Computed values

Calculations on SnO in Fm-3m with r2SCAN+SOC (remark: doubtful: it includes the strain energy of another functional's geometry) yield an energy per atom referenced to the P4/nmm structure of 613.0 meV/atom. Calculations on NiCo in Pm-3m with PET-OMat-S (machine-learned potential) yield an energy per atom referenced to the P4/nmm structure of 150.4 meV/atom. With DFT (PBEsol), we obtain for BiIn in F-43m (remark: doubtful: it includes the strain energy of another functional's geometry) an energy per atom referenced to the P4/nmm structure of 68.84 meV/atom. With SevenNet-0 (machine-learned potential), we obtain for LaTe2 in P63/mmc (remark: doubtful: it includes the strain energy of another functional's geometry) an energy per atom referenced to the P4/nmm structure of 242.8 meV/atom. Calculations on FeSe in P63mc with r2SCAN+rVV10 (remark: doubtful: it includes the strain energy of another functional's geometry) yield an energy per atom referenced to the P4/nmm structure of 233.6 meV/atom. Calculations on WS3 in Pm-3m with PET-OMat-S (machine-learned potential) (remark: doubtful: it includes the strain energy of another functional's geometry) yield an energy per atom referenced to the P4/nmm structure of 67.79 meV/atom. Calculations on WO3 in P-421m with PET-OMat-S (machine-learned potential) yield an energy per atom referenced to the P4/nmm structure of 0.29 meV/atom. With DFT (r2SCAN), we obtain for Pb2SSe in P4/nmm (initialized as orthorhombic Pmn2_1) (remark: doubtful: it includes the strain energy of another functional's geometry) an energy per atom referenced to the P4/nmm structure of -0.91 meV/atom.